DFT results

## wurtzite AlN, complex of a substitutional Ga impurity at the Al site and a substitutional C impurity at the N site (GaAl–CN), charge 0, spin 1/2, about C1 symmetry, nucleus: Al with 3 N at 1.87 to 1.92 Å and 1 C at 1.95 Å, 1.95 Å from the atom with the most spin
hybrid DFT (HSE06) results
remark: the isotropic part lacks core polarization
smallest-magnitude principal value of the ²⁷Al hyperfine tensor: -8.49 MHz
intermediate-magnitude principal value of the ²⁷Al hyperfine tensor: -9.80 MHz
aluminum-27 A-tensor principal value with the largest magnitude: 11.6 MHz

## hydrogen interstitial (H_i) in amorphous SnO₂, 156-atom model no. 2
DFT (r2SCAN) results
remark: a learned potential made the glass; not checked against measurements
arithmetic mean of the energies at all O sites, relative to the lowest-energy form found, at charge +1: 1.12 eV
standard deviation of the O-site energies, all sites, +1 charge state: 0.46 eV

## reaction Ir(C2H4)2(Cp)* → Ir(cyclo[CCHCHCHCH])(C2H4)2* + H* on Ir(211) precovered with 7.7 O per nm², 1.82 nm² of surface per periodic cell
RPBE//rev-vdW-DF2 results
remark: it binds differently on the clean surface
change in apparent activation energy relative to the clean surface, both measured from the gas phase: 2.03 eV

## interstitially incorporated H close to where the HfO₂/SiO₂ stack meets a strained Si₀.₇₅Ge₀.₂₅(001) layer pseudomorphic to Si, 3.7 Å into the Si0.75Ge0.25 from interface 1, the upper (001) face of Si0.75Ge0.25 against SiO2, bonded to 2 Si at charge +1, bonded to 1 Si at charge -1
HISS results
remark: one site in one model; shallow levels aren't counted
stable charge state at the VBM of Si₀.₇₅Ge₀.₂₅: 1 e
lowest-energy charge state with the Fermi level at the Si₀.₇₅Ge₀.₂₅ CBM: -1 e

## amorphous-phase Ga₂O₃, Ga atom (bonded to 5 O; 2.48 Å from the defect) at interstitial H (charge -1; as a hydroxyl; nearest metals Ga at 2.5 Å, Ga at 2.6 Å, Ga at 2.9 Å, Ga at 3.2 Å and Ga at 3.2 Å)
DFT (r2SCAN) results
remark: such values missed their lab check; a learned potential made the glass; it may ionize in a larger cell; metals trap two of the electrons
⁷¹Ga quadrupolar coupling constant C_Q: -23.5 MHz
EFG asymmetry parameter η: 0.15

## Ga-Zn-O in the amorphous phase (Ga:Zn at. ratio 5:1), H atom (of a hydroxyl; nearest O at 0.988 and 1.72 Å; its O has Ga at 1.92 Å (which has 5 O), Ga at 1.94 Å (4 O)) at an O vacancy holding two H (charge +2; as one H on metal and a hydroxyl; the missing O was bonded to 3 Ga; nearest metals Ga at 1.9 Å, Ga at 2.0 Å, Ga at 2.1 Å, Zn at 3.0 Å and Ga at 3.1 Å)
HSE06 on r²SCAN geometries results
remark: such values missed their lab check, which had only other elements; a learned potential made the glass
NQCC C_Q for ²H: 0.220 MHz
EFG asymmetry parameter η: 0.11

## wurtzite AlN alloyed with Mg and Zr at 16.7% and 16.7% of the cation sites, respectively, (0001) film with ε_xx = ε_yy = -1% in the film plane, one Al₃₂Mg₈Zr₈N₄₈ SQS supercell, all dipoles reversed together via the layered hexagonal structure
r²SCAN+rVV10 results
V‡ per cation site: 20.53 Å3
c/a ratio in the transition-state geometry: 1.433
calculated E_g (at the transition state): 1.01 eV

## vitreous Zn₂SiO₄, reaction Si-O + H2 → Si-H + H-O of one molecule with one Si-O bond, one typical bond, r(Si–O) = 1.6 Å, CN(attacked Si) = 4 O, CN(leaving O) = 1 Si + 2 Zn, θ at O = 96°, 149° relative to the bond
r²SCAN+rVV10 results
remark: this method missed its lab check on reaction energies; a learned potential made the glass; other bonds change too; the search is unsure in glasses with a metal; reducing the cations instead may be far more favourable; the attacked bond doesn't fully break
energy of the product minus that of the free molecule plus the empty glass: 1.08 eV

## clean Si(111)-(2×2) adatom–rest-atom surface, etch step PF3(g) → F (on 1 Si) + PF2 (on 1 Si), with the surface's Si-Si and Si-Si parted, and Si-Si formed (PF3 breaking its P-F bond), simulation cell with a 1.54 nm² cross-section parallel to the surface
rev-vdW-DF2//r²SCAN+rVV10 results
remark: not checked against measurements
reactant adsorption energy before reaction (negative means binding): -0.31 eV
energy of the product relative to the separated reactants: -1.68 eV
energy of the lowest-lying product found for the same dissociation relative to the separated reactants (connectivity may differ from that written): -1.89 eV

## amorphous In-Ga-Zn oxide (In:Ga:Zn = 3:1:1), O atom (neighbours In at 2.05 Å (which has 6 O), In at 2.12 Å (6 O), In at 2.15 Å (6 O), In at 2.53 Å (6 O)), defect-free, quenched sample 7, 1 eV broadening, energy scale calibrated to ZnO's measured peak
r²SCAN with a full core hole results
remark: not checked against measurements; a learned potential made the glass
absolute height of the 1st of 2 peaks in the oxygen K-edge absorption spectrum: 1.15 Mb
maximum cross-section σ_max of O K-edge absorption peak 2 of 2: 0.85 Mb

## Hf substituting for one Mo atom at a depth of 1.4 Å in Mo(100)
RPBE on rescaled rev-vdW-DF2 geometries results
remark: the same calculation in rev-vdW-DF2 missed its lab check on pure metals; run without spin, though it may be magnetic
reaction energy ΔE for host + Hf(s) → Hf-substituted host + Mo(s): -0.10 eV
energy of segregation from the corresponding site 4.6 Å deep to this site (negative if favorable): -0.09 eV

## β-CSi, interstitial P (Pᵢ), in the q = +1 charge state
hybrid DFT (HSE06) results
remark: from a small supercell, whose images affect the defect strongly
minimum phosphorus–carbon separation r_min: 1.80 Å
P–C stretching force constant for the nearest C atom: 10.1 eV/Å²
interatomic separation r(P-Si) for the 2 Si atoms closest to P: 2.12 Å
P–Si bond-stretching force constant (2 nearest Si neighbours): 16.4 eV/Å²
interatomic distance r(P–Si) to the 3rd closest Si atom: 2.26 Å
P–Si stretching force constant for the 3rd nearest Si atom: 7.8 eV/Å²

## amorphous InGaZnO_x (In/Ga/Zn molar ratio 1/2/1), In atom (bonded to 5 O at 2.08 to 2.19 Å), quenched, defect-free, sample ID 5
r²SCAN with semicore states results
remark: such values missed their lab check, which had only other elements; a learned potential made the glass
C_Q(¹¹⁵In): 300 MHz

## clean Rh(111) surface, band of the symmetric Rh-N stretch of N bonded to two C and two Rh (mixed with the motion of the slab's own bonds; one mode per cell) at the reacting site before the step NMe2* + H* → HNMe2 (earlier: HNMe2 dissociates at a bond to H), cell covering 1.0 square nanometres
rev-vdW-DF2 results
mean bond length ⟨r⟩ of the stretching bonds: 2.091 Å

## HF adsorbed on the Al-terminated Ni₂Al₃(101̄1) surface
RPBE//rev-vdW-DF2 results
remark: the same calculation in rev-vdW-DF2 missed its lab check
E_ads (negative if bound): -0.14 eV

## monoclinic HfO₂ (P2₁/c), complex of a substitutional Si impurity at the Hf site and a substitutional Lu impurity at the Hf site (SiHf–LuHf), charge 0, spin 1/2, about C1 symmetry, nucleus: Lu with 7 O at 2.13 to 2.85 Å, part of the defect, 4.64 Å from the atom with the most spin
PBEsol on HSE06 geometries results
remark: a lower, rearranged state exists
Voronoi spin population of the atom: 0.005 electrons

## the gas-phase protolysis Mo(OH)2Cl3 + H2O → Mo(OH)3Cl2 + HCl
ωB97X-D3(BJ) results
r(Mo–O) for the bond formed in the first product: 1.85 Å
MBO of the newly formed Mo–O bond in product 1: 1.11
Hirshfeld charge of Mo in the first product: 0.87 e
distance between the newly bonded H and Cl atoms in the second product: 1.28 Å
H–Cl Mayer bond order in the second product (new bond): 0.99

## clean Ru(0001) surface, band of the symmetric Ru-Si stretch of SiH bonded to three Ru (mixed with the wag of H bonded to Ru and Si; one mode per cell) at the reacting site before the step Cl* + SiH3* → SiH3Cl (earlier: SiH3Cl dissociates at its bond to Cl), cell covering 1.0 square nanometres
DFT (PBEsol) results
remark: such values missed their lab check in r2SCAN+rVV10
wave number (harmonic): 398 cm⁻¹

## the aqueous cleavage of the Zr-O bond of ZrF3-OZr(OH)3 (a cluster model of ZrO2) by HF2⁻, 3 further explicit waters, etchant at 1 mol/L, a path on which the metal first binds the new group
LC-ωPBE-D3(BJ)/SMD//B3LYP-D4 results
remark: this method missed its lab check; includes the metal's uptake of water; the metal may hold too few waters; forms with a further bridge, which can be much lower, were left out
relative Gibbs free energy of transition state 2 vs. separated reactants, Zr–F bond forming and Zr–O bond breaking, at 25 °C: -91.9 kJ/mol

## (0001) surface of β-Si₃N₄ bearing 6.0 NH₂ and 6.0 NH per square nanometer, band of the antisymmetric Si-C stretch of CH3 bonded to Si (mixed with the rock of CH3 bonded to Si; skeletal bend at Si bonded to two C and two N; the higher in wavenumber of 2 such; one mode per cell) at the reacting site after the step N-H* + SiMe2(NMe2)2 → N-SiMe2(NMe2)* + HNMe2, cell covering 1.5 square nanometres
r²SCAN+rVV10 results
remark: such values missed their lab check in r2SCAN+rVV10; the product may have lower forms
wave number (harmonic): 782 cm⁻¹
harmonic wavenumber ν̃ of the deuterated analogue (D instead of H): 695 cm⁻¹

## amorphous InGaZnO_x (In/Ga/Zn molar ratio 1/4/1), Ga atom (bonded to 5 O at 1.84 to 2.22 Å), quenched, defect-free, sample ID 4
LAK on r²SCAN geometries results
remark: such values missed their lab check; a learned potential made the glass
⁷¹Ga quadrupolar coupling constant C_Q: -6.7 MHz

## cubic O₃Y₂ (Ia3̄), complex of a missing Y atom and a missing O atom (VY–VO), charge -2, spin 1/2, on the Y site with 6 O at a mean 2.28 Å, about C1 symmetry, nucleus: O with 4 Y at 2.23 to 2.38 Å, 2.25 Å from the atom with the most spin
r²SCAN on HSE06 geometries results
remark: the sign means little, as η is near 1
C_Q(¹⁷O): -0.87 MHz

## hydroxylated α-cristobalite SiO₂(101) (single silanols, 4.9 OH/nm²), band of the bend of OH bonded to Ru and Si (one mode per cell) at the reacting site after the step O-Ru(C5H5)* + H2O → O-Ru(OH)* + CpH (earlier: RuCp2 binds at O-H and loses Cp as CpH), cell covering 1.6 square nanometres
DFT (PBEsol) results
remark: such values missed their lab check in r2SCAN+rVV10; the product may have lower forms
wave number (harmonic): 927 cm⁻¹

## solid Pt(cod)(Me)Br, crystal of discrete molecules, P212121, 4 f.u. per primitive cell
r²SCAN-D4//rev-vdW-DF2 results
remark: the same calculation in rev-vdW-DF2 missed its lab check on differences between like compounds
ΔE_sub (static, no vibrations): 104.4 kJ/mol
molar enthalpy of sublimation at T = 298 K: 100.9 kJ/mol
DFT-D4 dispersion term in the electronic sublimation energy: 55.8 kJ/mol